Relaxed structures from a DFT study of one Zr atom on free-standing monolayer InSe with one Se vacancy in the upper face

They can include metastable forms and reference structures, such as a clean host or a free molecule. Learned potentials proposed many of the starting structures, and made any amorphous part.

A slab (In32Se31Zr, net moment 2 μB), relaxed in r2SCAN+rVV10:
64
Lattice="16.0297 0 0 -8.0149 13.8821 0 0 0 19" pbc="T T F"
Se -3.901 13.799 6.534
Se 3.898 13.799 6.535
Se -2.013 3.548 6.582
Se 2.01 3.548 6.582
Se 8.013 13.822 6.571
Se -2.01 10.378 6.727
Se 2.007 10.378 6.727
Se -0.002 13.852 6.701
Se 6.02 3.484 6.761
Se 10.006 3.484 6.761
Se -0.002 6.934 6.783
Se 4.045 6.976 6.812
Se 8.013 6.974 6.798
Se 11.981 6.976 6.812
Se 6.117 10.486 6.949
Se 9.909 10.486 6.949
In 2.07 1.137 7.668
In 13.956 1.137 7.669
In 5.992 1.116 7.944
In 10.034 1.116 7.944
In -0.002 4.572 7.947
In 3.974 4.616 7.974
In 12.053 4.616 7.974
In 8.013 4.659 8.048
In -2.009 8.103 8.045
In 2.005 8.103 8.045
In -0.002 11.54 7.988
In -3.992 11.585 8.007
In 3.988 11.585 8.007
In 6.041 8.141 8.121
In 9.985 8.141 8.121
In 8.013 11.786 8.408
In 1.904 0.934 10.415
In 14.122 0.935 10.415
In 5.998 1.116 10.731
In 10.028 1.116 10.731
In 3.994 4.54 10.781
In 12.033 4.54 10.781
In -0.002 4.631 10.762
In 8.013 4.659 10.836
In -2.02 8.089 10.826
In 2.017 8.089 10.826
In -0.002 11.525 10.779
In -4.012 11.564 10.8
In 4.009 11.565 10.799
In 6.044 8.142 10.903
In 9.982 8.141 10.903
In 8.013 12.305 11.351
Se 3.932 0.053 11.967
Se 12.095 0.054 11.967
Se -0.002 13.861 12.017
Se 6.001 3.419 12.052
Se 10.026 3.419 12.052
Se -0.002 6.901 12.08
Se 3.991 6.853 12.076
Se 12.036 6.852 12.076
Se -2.005 10.402 12.092
Se 2.002 10.402 12.092
Se -6.03 10.498 12.094
Se 6.027 10.499 12.094
Se -1.863 3.334 12.193
Se 1.86 3.334 12.193
Se 8.013 6.927 12.192
Zr -0.001 1.403 12.466

A slab (In32Se31Zr), relaxed in r2SCAN+rVV10:
64
Lattice="16.0297 0 0 -8.0149 13.8821 0 0 0 19" pbc="T T F"
Se 0.103 0.061 6.394
Se -1.994 3.543 6.538
Se -5.944 10.386 6.538
Se 2.036 3.54 6.58
Se 0.026 6.982 6.633
Se -1.956 10.415 6.633
Se -3.932 13.877 6.579
Se 8.078 0.018 6.743
Se 12.09 0.006 6.719
Se 6.031 3.483 6.674
Se 10.019 3.455 6.725
Se -4 6.947 6.653
Se 4.054 6.988 6.743
Se 8.001 6.951 6.725
Se 2.051 10.44 6.722
Se 6.049 10.469 6.718
In 2.053 1.186 7.844
In 14.217 1.222 7.805
In 8.165 11.702 7.805
In 6.008 1.16 7.936
In 0.011 4.643 7.865
In 4.008 4.625 7.936
In 12.067 4.629 7.916
In -1.988 8.108 7.916
In 10.041 8.138 7.916
In -3.989 11.573 7.866
In 10.105 1.147 7.997
In 8.011 4.626 7.985
In 2.002 8.11 7.961
In 6.045 8.179 7.996
In 0.008 11.563 7.961
In 4.055 11.597 7.994
In 14.466 0.985 10.576
In 8.083 12.037 10.575
In 1.688 0.976 10.662
In 5.92 1.15 10.718
In -0.051 4.582 10.657
In 3.954 4.555 10.719
In 12.035 4.59 10.698
In 1.942 8.038 10.741
In -2.031 8.084 10.706
In 9.992 8.13 10.698
In -4.073 11.549 10.657
In -0.084 11.547 10.741
In 10.031 1.143 10.8
In 7.981 4.609 10.772
In 6.005 8.118 10.799
In 3.832 11.468 10.789
Se 1.921 3.349 11.907
Se 14.018 3.345 11.895
Se 9.904 10.47 11.894
Se -4.155 13.873 11.907
Se 7.96 -0.001 11.991
Se 5.968 3.447 12.029
Se 10.027 3.471 12.03
Se -0.056 6.873 11.991
Se 3.978 6.897 11.991
Se 8.018 6.95 12.03
Se 11.989 6.923 11.961
Se -2.092 10.399 11.991
Se 1.862 10.331 12.067
Se 5.74 10.369 12.376
Se 3.833 13.67 12.377
Zr 6.283 12.885 12.606

A slab (In32Se31Zr, net moment 2 μB), relaxed in r2SCAN+rVV10:
64
Lattice="16.0297 0 0 -8.0149 13.8821 0 0 0 19" pbc="T T F"
Se 5.397 10.56 5.957
Zr 6.099 12.831 6.557
Se 0.097 0.459 6.941
Se -2.003 3.643 7.444
Se 3.993 0.012 7.485
Se 8.006 0.03 7.503
Se 10.025 3.497 7.535
Se 0.01 7.029 7.489
Se 1.936 10.394 7.482
Se -2.1 10.462 7.524
Se 6.021 3.512 7.582
Se 2.079 3.62 7.568
Se -4.042 6.999 7.566
Se 7.988 6.951 7.615
Se 9.788 10.443 7.601
Se 12.156 0.039 7.709
Se 4.153 7.128 7.653
In 4.262 11.095 8.543
In 2.018 1.232 8.747
In 7.378 11.143 8.654
In 5.968 1.173 8.8
In 14.332 1.419 8.818
In 0.015 4.744 8.781
In 12.031 4.678 8.816
In -2.006 8.148 8.794
In 2.01 8.11 8.827
In -4.161 11.586 8.787
In -0.042 11.578 8.772
In 9.864 1.261 8.871
In 8.015 4.66 8.88
In 4.08 4.785 8.863
In 9.978 8.132 8.861
In 6.17 8.363 8.987
In 4.178 11.363 11.398
In 7.959 11.38 11.437
In -0.008 11.559 11.545
In 1.582 1.017 11.562
In 14.635 1.019 11.614
In 5.926 1.134 11.594
In 10.151 1.086 11.631
In 4.007 4.621 11.64
In 12.084 4.557 11.597
In -0.003 4.678 11.574
In -1.999 8.111 11.581
In 2.025 8.062 11.621
In -4.088 11.54 11.569
In 8.06 4.561 11.675
In 6.021 7.87 11.738
In 9.989 8.038 11.658
Se 4.331 13.773 12.513
Se 2.071 10.462 12.742
Se 3.784 0.011 12.751
Se -1.928 3.373 12.817
Se 1.958 3.384 12.759
Se -2.03 10.446 12.833
Se 0.015 13.875 12.808
Se 6.007 3.417 12.901
Se 10.105 3.379 12.899
Se -3.969 6.896 12.854
Se -0.015 6.968 12.892
Se 6.036 10.311 12.927
Se 9.965 10.402 12.893
Se 8.102 6.81 13.043
Se 3.916 6.868 13.033

A slab (In32Se31Zr, net moment 2 μB), relaxed in r2SCAN+rVV10:
64
Lattice="16.0297 0 0 -8.0149 13.8821 0 0 0 19" pbc="T T F"
Zr 5.643 12.516 6.348
Se 11.825 0.372 6.573
Se 6.229 10.059 6.579
Se -1.966 3.569 7.094
Se -3.937 6.985 7.134
Se -5.91 10.399 7.097
Se 7.969 0.009 7.226
Se 1.943 3.403 7.241
Se 5.964 3.445 7.171
Se 9.996 3.516 7.2
Se 3.991 6.899 7.228
Se 8.04 6.903 7.201
Se 0.082 6.997 7.22
Se -1.916 10.458 7.22
Se -4.097 13.865 7.241
Se 2.231 10.544 7.33
Se 7.668 13.685 7.257
In 9.988 1.187 8.434
In 12.058 4.682 8.405
In 6.019 8.058 8.439
In 10.081 8.105 8.407
In 5.944 1.156 8.498
In 3.972 4.571 8.498
In 7.958 4.596 8.469
In -0.021 4.668 8.511
In -1.947 8.132 8.469
In 2.059 8.173 8.519
In -3.984 11.533 8.512
In 0.092 11.581 8.519
In 1.993 1.152 8.634
In 13.646 1.362 8.55
In 8.001 11.143 8.552
In 4.252 11.709 8.692
In 7.932 4.58 11.24
In 12.039 4.662 11.192
In 10.056 8.096 11.194
In 1.238 0.715 11.307
In 5.872 1.13 11.289
In 10.134 1.136 11.259
In 3.913 4.52 11.289
In -0.017 4.652 11.309
In -1.96 8.124 11.26
In 2.046 8.162 11.302
In 6.051 8.208 11.263
In -3.994 11.543 11.31
In 0.077 11.575 11.301
In 14.356 1.299 11.373
In 8.302 11.783 11.376
In 4.1 11.62 11.463
Se 3.768 0.011 12.429
Se 1.891 3.258 12.429
Se 10.017 3.486 12.435
Se 8.028 6.932 12.438
Se 8.026 0.051 12.47
Se 4.055 6.925 12.471
Se -3.984 6.956 12.483
Se 0.05 6.988 12.549
Se -1.937 10.433 12.55
Se 12.2 0.126 12.562
Se 5.956 3.439 12.569
Se -2.061 3.625 12.617
Se -5.906 10.286 12.619
Se 6.21 10.502 12.566
Se 2.058 10.444 12.652

A slab (In32Se31Zr, net moment 2 μB), relaxed in r2SCAN+rVV10:
64
Lattice="16.0297 0 0 -8.0149 13.8821 0 0 0 19" pbc="T T F"
Se 11.698 0.007 6.532
Se -5.671 10.268 6.736
Se 3.941 6.909 6.835
Se 1.833 10.327 6.848
Se 5.97 3.518 6.93
Se 9.953 3.543 6.884
Se -3.93 6.819 6.867
Se 8.005 7.056 6.877
Se -2.003 10.36 6.902
Se -0.111 13.87 6.893
Se 3.931 0.004 7.008
Se 1.994 3.334 6.977
Se 14.007 3.315 6.965
Se -0.021 6.793 6.951
Se 5.854 10.618 7.258
Se 8.048 13.679 7.762
In 9.923 1.19 8.08
In 10.143 7.996 8.145
In 5.907 8.115 8.115
In 3.633 11.752 8.072
In 13.567 1.041 8.187
In 5.957 1.189 8.19
In 0.004 4.471 8.244
In 12.018 4.549 8.194
In 3.938 4.633 8.202
In 7.966 4.729 8.159
In -1.986 8.043 8.183
In 1.964 8.036 8.168
In -0.073 11.56 8.187
In -3.903 11.579 8.259
In 8.666 10.866 8.547
In 2.211 1.241 8.656
Zr 6.517 12.333 9.478
In 10.031 1.223 10.89
In 8.012 4.767 10.944
In 5.949 8.114 10.872
In 6.096 1.238 10.961
In 0.03 4.477 11.026
In 12.027 4.599 10.975
In 3.99 4.657 11.011
In 1.975 8.032 10.956
In -2.006 8.056 10.965
In 9.999 8.28 10.963
In -0.058 11.577 10.966
In 3.675 11.741 10.964
In -3.918 11.622 11.091
In 14.004 0.804 11.21
In 8.6 12.699 11.365
In 2.181 1.075 11.518
Se 6.023 10.686 11.595
Se 8.082 0.024 12.184
Se 14.013 3.278 12.194
Se 9.971 3.523 12.204
Se 6.053 3.561 12.234
Se -0.023 6.845 12.223
Se 11.983 6.95 12.206
Se 7.99 7.103 12.206
Se 1.911 10.348 12.24
Se 4.007 7.003 12.278
Se -1.96 10.338 12.29
Se -5.966 10.556 12.34
Se 11.769 0.024 12.452
Se 2.056 3.542 12.451
Se -3.626 13.867 12.468

A slab (In32Se31Zr), relaxed in r2SCAN+rVV10:
64
Lattice="16.0297 0 0 -8.0149 13.8821 0 0 0 19" pbc="T T F"
Se 11.566 0.39 5.849
Zr 5.257 13.128 7.143
Se 7.856 13.873 7.371
Se 3.958 0.012 7.643
Se 10.112 3.408 7.635
Se 6.031 3.456 7.567
Se -4.018 6.975 7.649
Se 7.996 6.954 7.643
Se -2.029 10.392 7.607
Se 9.967 10.447 7.625
Se 0.078 13.821 7.629
Se -1.94 3.535 7.664
Se 1.988 3.465 7.678
Se 3.995 6.931 7.707
Se 0.017 6.958 7.685
Se 2.006 10.363 7.674
Se 5.906 10.52 7.699
In 10.556 0.813 8.441
In 6.073 1.138 8.843
In 8.067 4.556 8.848
In 1.915 1.142 8.932
In 4.048 4.567 8.919
In 12.048 4.651 8.907
In -2.006 8.109 8.936
In 10.001 8.126 8.907
In -0.023 11.52 8.9
In -4.011 11.566 8.889
In 8.029 11.664 8.936
In 0.017 4.667 8.985
In 1.993 8.106 9.001
In 5.996 8.055 8.97
In 13.888 1.3 9.058
In 3.724 11.73 9.166
In 10.256 1.064 11.349
In 6.03 1.144 11.625
In 8.033 4.591 11.632
In 4.016 4.527 11.708
In 12.083 4.614 11.695
In -1.979 8.095 11.73
In 10.013 8.148 11.691
In 0.041 11.507 11.694
In -3.963 11.553 11.674
In 1.67 0.837 11.763
In 14.273 1.136 11.827
In 0 4.612 11.763
In 2.011 8.11 11.785
In 6.078 8.174 11.764
In 8.086 11.995 11.755
In 3.993 11.511 11.903
Se 8.173 0.034 12.738
Se 10.057 3.34 12.772
Se 3.979 0 12.885
Se 1.969 3.273 12.896
Se 4.057 6.902 12.947
Se -6.046 10.51 12.917
Se 12.159 0.035 12.999
Se 6.055 3.428 12.96
Se 0.011 6.924 13.037
Se 8.053 6.905 12.951
Se 12.01 6.952 12.964
Se -1.99 10.414 12.999
Se 6.184 10.528 12.998
Se -1.971 3.474 13.095
Se 1.958 10.371 13.151

A slab (In32Se31Zr, net moment 2 μB), relaxed in r2SCAN+rVV10:
64
Lattice="16.0297 0 0 -8.0149 13.8821 0 0 0 19" pbc="T T F"
Se 0 0.001 6.623
Se -2.032 3.579 6.814
Se 2.028 3.578 6.816
Se -5.933 10.336 6.816
Se 5.929 10.336 6.816
Se -3.903 13.852 6.816
Se 3.9 13.851 6.815
Se 8.013 0.006 6.944
Se 4.011 6.939 6.944
Se 12.016 6.939 6.944
Se 6.009 3.471 6.95
Se 10.017 3.471 6.951
Se -0.002 6.926 6.966
Se 8.013 6.942 6.951
Se -2.019 10.42 6.966
Se 2.016 10.42 6.968
In 2.116 1.223 7.956
In 13.911 1.223 7.955
In 8.012 11.438 7.955
In 6.012 1.151 8.216
In 10.015 1.151 8.215
In -0.003 4.583 8.208
In 4.001 4.634 8.215
In 8.013 4.628 8.219
In 12.025 4.634 8.215
In -2.008 8.097 8.218
In 2.005 8.096 8.218
In 6.002 8.1 8.216
In 10.024 8.1 8.216
In -4.048 11.591 8.208
In -0.002 11.573 8.218
In 4.045 11.592 8.21
Zr 16.027 0.001 9.486
In 5.986 1.158 11.005
In 10.041 1.157 11.006
In -0.002 4.562 11.026
In 3.994 4.608 11.005
In 8.013 4.628 10.999
In 12.033 4.607 11.005
In -2.009 8.096 10.994
In 2.006 8.096 10.994
In 6.021 8.119 11.006
In 10.005 8.119 11.006
In -4.065 11.601 11.026
In -0.002 11.574 10.994
In 4.062 11.602 11.028
In 1.84 1.063 11.345
In 14.185 1.063 11.347
In 8.013 11.756 11.345
Se -0.002 6.922 12.241
Se -2.022 10.421 12.242
Se 2.017 10.421 12.241
Se 8.013 0.012 12.253
Se 6.01 3.472 12.273
Se 10.016 3.472 12.272
Se 4.016 6.936 12.253
Se 8.013 6.94 12.272
Se 12.011 6.936 12.252
Se -2.023 3.516 12.375
Se 2.02 3.516 12.373
Se -5.982 10.374 12.374
Se 5.979 10.374 12.375
Se -3.961 13.875 12.374
Se 3.956 13.875 12.377

A slab (In32Se31Zr), relaxed in r2SCAN+rVV10:
64
Lattice="16.0297 0 0 -8.0149 13.8821 0 0 0 19" pbc="T T F"
Se 15.49 0.141 6.434
Se -1.614 10.167 6.795
Se 3.805 13.867 6.885
Se 1.951 3.382 7.039
Se 5.982 3.421 6.995
Se -2.065 3.579 7.006
Se 0.119 6.778 7.042
Se -3.97 6.995 6.996
Se 8.031 6.971 6.965
Se 2.141 10.316 6.992
Se 5.997 10.41 6.99
Se -0.006 13.809 6.97
Se 9.966 3.499 7.06
Se 4.067 6.826 7.107
Se -5.816 10.603 7.536
Se -3.969 13.616 7.566
In 1.466 0.975 7.929
In 7.784 11.952 8.102
In 13.781 1.211 8.211
In 0.178 11.503 8.25
In 6.138 1.154 8.332
In 9.954 1.15 8.292
In 7.945 4.66 8.287
In 11.981 4.684 8.308
In -1.859 7.957 8.274
In 2.061 8.023 8.318
In 10.033 8.05 8.296
In 6.055 8.11 8.302
In 4.017 11.636 8.277
In -0.029 4.507 8.42
In 3.982 4.479 8.368
In -3.324 11.178 8.363
Zr -5.719 12.604 9.601
In 0.928 1.411 10.817
In 10.02 8.076 11.041
In 6.061 1.167 11.071
In 9.979 1.177 11.083
In 14.088 1.18 11.062
In 7.93 4.668 11.092
In 11.969 4.691 11.095
In -1.877 8.004 11.091
In 2.069 8.067 11.098
In 6.094 8.198 11.078
In 0.168 11.53 11.072
In 4.066 11.677 11.069
In 7.698 12.519 11.124
In 3.95 4.52 11.162
In -0.01 4.557 11.221
In -3.488 11.289 11.227
Se -6.001 10.662 11.682
Se -4.233 13.772 11.665
Se 6.173 10.596 12.229
Se 9.947 3.512 12.328
Se 4.1 6.93 12.313
Se 11.976 0.079 12.365
Se 5.997 3.425 12.428
Se 13.894 3.515 12.404
Se 0.095 6.905 12.428
Se -3.984 7.04 12.368
Se 8.037 6.992 12.395
Se 2.154 10.394 12.358
Se -0.022 13.82 12.375
Se 1.995 3.345 12.469
Se -1.626 10.227 12.566

A slab (In32Se31Zr), relaxed in r2SCAN+rVV10:
64
Lattice="16.0297 0 0 -8.0149 13.8821 0 0 0 19" pbc="T T F"
Se -1.994 3.668 6.182
Se 3.84 13.773 6.177
Se 16.004 0.015 6.276
Se 2.016 3.443 6.427
Se 6.039 10.411 6.424
Se 8.042 0.018 6.499
Se 5.996 3.464 6.493
Se 9.984 3.49 6.455
Se 4.026 6.929 6.531
Se 12.019 6.909 6.497
Se 0.014 6.952 6.452
Se 8.012 6.956 6.493
Se -6.006 10.415 6.471
Se -1.986 10.401 6.473
Se 2 10.393 6.451
Se -4.011 13.876 6.475
Zr 13.833 1.266 7.039
In 1.934 1.121 7.742
In 0.042 4.625 7.685
In -2.006 8.086 7.743
In 4.03 11.533 7.684
In -3.998 11.562 7.749
In 0.009 11.576 7.744
In 8.012 11.642 7.738
In 6.006 1.138 7.756
In 10.089 1.2 7.763
In 12.016 4.548 7.763
In 3.98 4.593 7.769
In 7.984 4.644 7.762
In 2.001 8.099 7.753
In 6.027 8.137 7.77
In 10.032 8.111 7.755
In 13.691 1.343 9.852
In 1.66 0.752 10.515
In 5.956 1.138 10.542
In 9.918 1.185 10.541
In -0.02 4.564 10.473
In 11.946 4.701 10.541
In -1.991 8.076 10.533
In 2.011 8.093 10.533
In 10.007 8.153 10.541
In -3.96 11.54 10.541
In 0.025 11.567 10.534
In 4.052 11.614 10.472
In 8.193 12.058 10.512
In 3.917 4.531 10.564
In 7.932 4.675 10.55
In 6.049 8.225 10.564
Se 12.077 0.095 11.646
Se 13.967 3.37 11.642
Se 1.858 3.21 11.715
Se 6.163 10.668 11.716
Se 5.962 3.457 11.831
Se 9.956 3.506 11.798
Se 0.017 6.869 11.778
Se 4.025 6.931 11.768
Se 8.002 6.99 11.831
Se -1.95 10.379 11.818
Se 2.074 10.431 11.778
Se -6.031 10.476 11.765
Se -4.077 13.865 11.764
Se -4.012 6.997 11.852
Se -0.051 13.858 11.851
In 14.951 0.619 12.823

A slab (In32Se31Zr, net moment 2 μB), relaxed in r2SCAN+rVV10:
64
Lattice="16.0297 0 0 -8.0149 13.8821 0 0 0 19" pbc="T T F"
Se 7.992 13.845 6.097
Se 1.995 3.501 6.166
Se 13.99 3.501 6.166
Se -0.022 6.944 6.239
Se -2.017 10.385 6.227
Se 1.973 10.385 6.227
Se -3.991 13.868 6.184
Se 3.947 13.868 6.185
Se 6.001 3.477 6.27
Se 9.984 3.477 6.27
Se 4.009 6.954 6.294
Se 7.993 6.955 6.293
Se 11.976 6.955 6.294
Se -0.022 13.867 6.263
Se 6.085 10.489 6.407
Se 9.9 10.489 6.407
In 1.954 1.147 7.386
In 14.032 1.147 7.386
In 5.978 1.145 7.515
In 10.007 1.146 7.515
In -0.022 4.605 7.463
In 3.968 4.609 7.521
In 12.017 4.609 7.521
In -2.019 8.092 7.531
In 1.974 8.091 7.531
In -0.022 11.543 7.517
In -4.009 11.573 7.482
In 3.965 11.573 7.483
In 7.992 4.637 7.556
In 6.001 8.144 7.552
In 9.984 8.144 7.552
In 7.993 11.801 7.856
In 1.72 0.815 10.17
In 14.264 0.813 10.169
In -0.022 4.519 10.248
In 5.971 1.139 10.301
In 10.014 1.139 10.301
In 3.939 4.519 10.314
In 12.046 4.519 10.313
In 7.993 4.609 10.346
In -2.013 8.046 10.318
In 1.969 8.046 10.318
In 6.004 8.022 10.334
In 9.981 8.022 10.334
In -0.023 11.52 10.312
In -3.923 11.595 10.263
In 3.878 11.595 10.264
Zr 7.992 11.964 10.852
Se 1.917 3.217 11.468
Se 14.069 3.215 11.466
Se -6.03 10.475 11.502
Se 5.984 10.474 11.502
Se -4.081 13.877 11.538
Se 4.036 13.877 11.539
Se 5.98 3.44 11.601
Se 10.005 3.44 11.601
Se -0.022 6.829 11.565
Se 3.969 6.869 11.59
Se 12.016 6.869 11.59
Se -2.015 10.361 11.61
Se 1.97 10.36 11.61
Se -0.022 13.849 11.563
Se 7.993 6.921 11.671
In -0.024 0.451 12.903

A slab (In32Se31Zr, net moment 2 μB), relaxed in r2SCAN+rVV10:
64
Lattice="16.0297 0 0 -8.0149 13.8821 0 0 0 19" pbc="T T F"
Se 7.995 13.869 6.449
Se 1.856 10.321 6.528
Se 1.948 3.57 6.65
Se -3.945 13.776 6.649
Se 12.077 0.032 6.744
Se 3.982 6.921 6.74
Se 6.069 10.435 6.744
Se -0.025 13.862 6.739
Se 5.995 3.457 6.814
Se 10.01 3.498 6.825
Se -0.089 6.893 6.788
Se 8.039 6.914 6.826
Se -2.086 10.352 6.789
Se 13.993 3.253 7.04
Se 11.956 6.899 6.985
Se 9.816 10.486 7.043
In 1.967 1.131 7.703
In 3.894 11.499 7.699
In 10.039 1.116 7.946
In 5.989 8.129 7.948
In 5.957 1.1 8.015
In 3.935 4.601 8.017
In 1.954 8.095 7.951
In -0.023 11.519 7.951
In -0.04 4.581 8.074
In 7.99 4.608 8.11
In -2.023 8.082 8.127
In -4.064 11.55 8.074
In 12.026 4.531 8.184
In 9.941 8.143 8.184
In 14.223 0.838 8.313
In 7.836 11.895 8.312
In 1.445 0.825 10.403
In 3.799 11.442 10.466
In 9.955 1.192 10.718
In 6.015 8.017 10.72
In 2.023 8.144 10.749
In 0.055 11.553 10.749
In 5.868 1.098 10.807
In 3.888 4.523 10.809
In 7.956 4.588 10.909
In -0.003 4.745 10.861
In -1.985 8.101 10.909
In -3.897 11.499 10.862
Zr 6.613 13.071 10.875
In 11.986 4.573 10.967
In 9.959 8.086 10.968
Se 6.089 10.58 11.65
Se 4.193 13.854 11.651
Se 1.842 3.188 11.917
Se -4.322 13.873 11.918
Se 3.983 6.914 12.028
Se -0.03 13.866 12.027
Se 5.905 3.403 12.11
Se 0.098 7.04 12.147
Se -1.862 10.436 12.147
Se 2.065 10.44 12.091
Se 9.963 3.389 12.195
Se 7.923 6.927 12.195
Se 12.011 6.928 12.167
In 14.949 1.593 12.323
In 8.862 12.135 12.3
Se -1.956 3.989 12.551
Se -5.532 10.186 12.551

A slab (In32Se31Zr, net moment 2 μB), relaxed in r2SCAN+rVV10:
64
Lattice="16.0297 0 0 -8.0149 13.8821 0 0 0 19" pbc="T T F"
Se 0.202 0.336 6.085
Se -2.075 4.487 6.441
Se 9.98 3.482 7.038
Se 0.061 7.17 7.018
Se 7.935 0.009 7.144
Se 1.985 3.441 7.095
Se 5.981 3.467 7.101
Se 1.934 10.36 7.119
Se 3.784 13.611 7.146
Se 4.057 7.025 7.232
Se -4.144 7.221 7.151
Se -2.049 10.489 7.165
Se -4.116 13.836 7.22
In 14.046 2.149 7.291
Se 8.01 7.025 7.25
Se 9.949 10.48 7.262
Se 6.006 10.612 7.32
Zr 6.46 13.358 7.602
In 0.019 4.839 8.164
In 11.945 4.836 8.202
In 1.696 1.007 8.329
In 5.915 1.161 8.412
In 9.949 1.184 8.38
In 3.976 4.622 8.381
In 7.976 4.627 8.386
In -1.993 8.164 8.382
In -0.015 11.581 8.427
In 2.005 8.13 8.483
In -4.036 11.548 8.544
In 6.041 8.168 8.565
In 9.95 8.237 8.602
In 3.788 11.413 8.597
In 8.256 11.604 8.912
In 14.216 0.686 10.444
In -0.016 4.503 10.932
In 12.074 4.483 10.967
In 1.467 0.624 11.236
In 5.927 1.086 11.192
In 10.047 1.083 11.155
In 3.967 4.48 11.16
In 7.995 4.563 11.18
In -1.95 8.013 11.166
In 0.048 11.497 11.22
In 1.995 8.019 11.263
In -3.984 11.43 11.347
In 6.039 8.116 11.364
In 10.049 8.075 11.382
In 4.015 11.455 11.361
In 8.32 11.561 11.671
Se 14.075 3.033 11.885
Se 12.202 0.016 12.236
Se 1.876 3.188 12.177
Se 10.081 3.431 12.35
Se -0.008 6.725 12.399
Se 12.115 6.732 12.376
Se -4.151 13.829 12.398
Se -0.004 13.845 12.428
Se 5.994 3.4 12.47
Se 4 6.815 12.474
Se 8.022 6.84 12.544
Se -1.908 10.293 12.514
Se 1.984 10.313 12.596
Se 6.08 10.433 12.671
Se -5.769 10.225 12.915

A slab (In32Se31Zr, net moment 2 μB), relaxed in r2SCAN+rVV10:
64
Lattice="16.0297 0 0 -8.0149 13.8821 0 0 0 19" pbc="T T F"
Se 0.27 0.157 5.739
Zr 6.718 13.141 7.344
Se 5.979 3.461 7.732
Se 8.011 0.016 7.822
Se 12.147 0.018 7.802
Se 1.873 3.38 7.783
Se 10.021 3.495 7.842
Se 13.961 3.515 7.847
Se 4.012 6.944 7.823
Se 8.03 6.945 7.843
Se -0.01 6.972 7.786
Se 10.016 10.346 7.849
Se -1.991 10.401 7.787
Se 2.035 10.439 7.786
Se 6.079 10.523 7.797
Se -4.161 13.828 7.785
Se 11.996 6.935 7.916
In 1.267 0.743 8.329
In 5.879 1.147 9.006
In 3.926 4.532 9.006
In 9.997 1.203 9.111
In 7.954 4.601 9.079
In -0.036 4.663 9.072
In -1.995 8.112 9.114
In 1.99 8.112 9.065
In 6.033 8.071 9.111
In -4.004 11.532 9.073
In -0.003 11.563 9.065
In 3.99 11.567 9.133
In 12.012 4.63 9.197
In 10.009 8.101 9.198
In 14.306 1.358 9.35
In 8.318 11.724 9.349
In 1.853 1.079 11.321
In 5.925 1.154 11.794
In 3.954 4.566 11.793
In 1.956 8.088 11.85
In -0.04 11.545 11.85
In 10.057 1.139 11.906
In -0.064 4.602 11.864
In 7.978 4.615 11.872
In -2.019 8.098 11.905
In 6.009 8.154 11.906
In -4.068 11.538 11.865
In 3.991 11.566 11.928
In 12.068 4.55 11.982
In 9.967 8.189 11.983
In 14.372 0.89 12.155
In 7.951 12.013 12.155
Se 3.793 0.055 12.928
Se 1.938 3.27 12.928
Se 7.956 0.007 13.063
Se 5.956 3.447 13.108
Se 3.977 6.9 13.062
Se 1.965 10.398 13.139
Se 9.975 3.45 13.169
Se -0.011 6.917 13.16
Se 7.968 6.926 13.169
Se 12.001 6.937 13.171
Se -2.037 10.427 13.16
Se 6 10.447 13.191
Se 4.025 13.867 13.189
Se -1.944 3.379 13.259
Se -6.066 10.521 13.261

A slab (In32Se31Zr, net moment 2 μB), relaxed in r2SCAN+rVV10:
64
Lattice="16.0297 0 0 -8.0149 13.8821 0 0 0 19" pbc="T T F"
Se 12.498 0.312 5.748
Zr 6.057 12.597 6.687
Se 6.234 10.191 7.61
Se 1.957 3.396 7.722
Se 13.898 3.395 7.746
Se -5.859 10.378 7.72
Se 8.023 13.771 7.652
Se 8.163 0.054 7.825
Se 5.99 3.467 7.826
Se 9.924 3.544 7.804
Se 0.045 6.913 7.761
Se 4.016 6.9 7.814
Se 8.014 6.938 7.836
Se -3.974 6.974 7.756
Se -1.835 10.435 7.782
Se 2.214 10.549 7.837
Se -3.951 13.868 7.788
In 12.804 0.968 8.453
In -0.082 4.529 8.991
In 11.986 4.662 9.027
In -1.942 8.099 9.027
In 2.026 8.159 9.03
In -3.876 11.539 9.044
In 4.268 11.851 9.028
In 6.091 1.138 9.072
In 2.081 1.16 9.122
In 3.928 4.556 9.063
In 7.967 4.635 9.139
In 10.067 8.099 9.056
In 8.222 11.465 9.12
In 0.143 11.623 9.092
In 10.058 1.3 9.218
In 6 7.953 9.168
In 13.819 1.144 11.312
In -0.075 4.54 11.772
In 11.947 4.627 11.823
In -1.975 8.068 11.813
In 1.995 8.101 11.814
In 10.013 8.142 11.842
In -3.938 11.522 11.833
In 4.024 11.677 11.819
In 1.613 0.755 11.893
In 5.972 1.131 11.863
In 3.892 4.505 11.857
In 7.948 4.661 11.924
In 6.027 8.24 11.948
In 0.05 11.595 11.883
In 8.166 12.01 11.92
In 9.862 1.24 11.994
Se 13.956 3.324 12.948
Se 1.844 3.213 13.011
Se -4.104 13.853 13.04
Se 12.012 0.096 13.07
Se 5.933 3.45 13.146
Se 0.02 6.86 13.06
Se 3.997 6.908 13.055
Se -4.002 6.956 13.087
Se -1.94 10.369 13.114
Se 2.08 10.409 13.1
Se -6 10.464 13.085
Se 6.138 10.647 13.063
Se 9.96 3.581 13.236
Se 8.006 7.012 13.152
Se -0.106 13.854 13.252
